Simulation summary

Calculations on the Sr5Sn4O13 member of the Ruddlesden-Popper homologous series (at 0 K, fixed strain, monodomain, Cmc2_1 at zero stress, axes a ≤ b from the undistorted RP cell) with GGA-PBEsol (remark: not checked against measurements) yield a static k-value in the a direction of 17.2, a b-axis static dielectric constant of 17.2 and a static dielectric tensor component ε_cc of 15.0.